Computed values

HSE06 gives orthorhombic Cu$_{4}$Mg$_{4}$NiO$_{9}$ [Imm2, orthorhombic] an E$_{form}$ of -1.70 eV atom⁻¹.